- PrAu5Zn (space group I-4m2): r²SCAN V/N 19.4 Å^3/atom
- Mg4N5Re (space group I4): r²SCAN E_form -0.78 eV atom⁻¹
- B2Os (space group R-3m): r²SCAN net spin moment 0.00 μB per atom
- Ag3ClS (space group Pm-3m): HSE calculated Eg (direct) 3.34 eV